Calculated properties

When tetragonal CdPbGe2P4 [I-4, #82] is calculated with PET-OMAD-S (machine-learned potential), the volume is 23.6 Å³ per atom.

We ran PET-OMAD-S (machine-learned potential) on hexagonal Ti4GeC2P [P-6m2, #187] and found that its volume is 12.6 Å³ per atom.

When Cs3RbCu2P2 [Pm] (-2.4% biaxial strain in the (100) plane) is calculated with DFT (PBEsol), the volume is 30.1 Å³ per atom.

When tetragonal Ta5Rh [P4/mmm, #123] (ε_biax = -1% in the (001) plane) is calculated with HSE06 hybrid DFT, the volume is 17.1 Å³ per atom.